First-principles data

We ran r²SCAN+rVV10 on La<sub>5</sub>Sn<sub>2</sub>NTe (No. 123) and found that its electric field gradient V<sub>zz</sub> at Sn is -0.14 ×10²¹ V/m², its asymmetry parameter of the electric field gradient at Sn is 0.00, its electric field gradient V<sub>zz</sub> at N is 4.58 ×10²¹ V/m², its asymmetry parameter of the electric field gradient at N is 0.00, its size of the N NMR quadrupolar coupling C<sub>Q</sub> is 2.26 MHz and its highest NQR transition frequency for N is 1.70 MHz. When Bi3ScO6 (P21/c) is calculated with hybrid DFT (HSE06), the computed minimum direct energy gap is 3.45 eV, the computed SOC-corrected band gap is 2.95 eV and the computed direct band gap with SOC is 3.07 eV. We ran DFT (r2SCAN) on Sr<sub>2</sub>LaPt<sub>9</sub> (No. 166) and found that its ε″ (interband, 0.5 eV) is 65, its ε″ (interband, 0.75 eV) is 43, its ε″ (interband, 1 eV) is 35, its ε″ (interband, 1.25 eV) is 39, its ε″ (interband, 1.5 eV) is 37 and its ε″ (interband, 2 eV) is 22. When Ag<sub>4</sub>GeTe<sub>3</sub> (No. 9) is calculated with r²SCAN+rVV10 shifted to the HSE06 gap, the n<sub>∞</sub> is 4.56, the high-frequency relative permittivity is 20.8, the index of refraction at 589 nm is 3.52, the long-wavelength birefringence is 0.887, the refractive-index anisotropy at 589 nm is 0.368 and the photon energy hν at the 1 per micron onset of direct absorption is 0.69 eV. We ran DFT (r2SCAN) on GaHfTe (No. 129) and found that its absorptive part ε<sub>2</sub> of the interband dielectric function averaged from 800 to 2500 nm is 18. We ran DFT (r2SCAN) on YRhGe<sub>3</sub> (No. 31) and found that its Y 4d electron count per atom (filled states) is 2.1, its Y 4d-band center vs. E<sub>F</sub> (occupied states) is -2.81 eV, its Rh 4d electron count per atom (filled states) is 8.4, its Rh 4d-band center vs. E<sub>F</sub> (occupied states) is -3.03 eV, its Ge 4s electron count per atom (filled states) is 1.4 and its Ge 4s-band center vs. E<sub>F</sub> (occupied states) is -8.53 eV. When ScTiCo4Al2 (P4/mmm) is calculated with DFT (r2SCAN), the Al 3p electron count per atom (filled states) is 2.6 and the Al 3p-band center vs. E<sub>F</sub> (occupied states) is -3.09 eV. When spherocobaltite (CoCO<sub>3</sub>) is calculated with r²SCAN+U, the electric field gradient V<sub>zz</sub> at O is 12.0 ×10²¹ V/m², the asymmetry parameter of the electric field gradient at O is 0.99, the size of the O NMR quadrupolar coupling C<sub>Q</sub> is 7.45 MHz and the highest NQR transition frequency for O is 1.98 MHz. When ZrCoAs (No. 62) is calculated with hybrid DFT (HSE06), the computed band gap is 0.0 eV. When half-Heusler TiPdSn (No. 216) is calculated with DFT (r2SCAN), the electron DOS effective mass is 2.2 m₀, the conduction-band effective DOS at room temperature is 8.5e+19 cm^-3, the CB1–CB2 separation is 0.26 eV, the effective hole mass is 1.2 m₀, the density of states effective mass of holes is 4.1 m₀ and the 300 K effective density of valence-band states N<sub>V</sub> is 2.1e+20 cm^-3. When Sc2CoIn8 (P4/mmm) is calculated with DFT (r2SCAN), the compression modulus is 74 GPa. When AgFeS<sub>2</sub> (No. 122) is calculated with DFT (r2SCAN), the spacing between the uppermost valence band and the next one of like spin is 0.02 eV.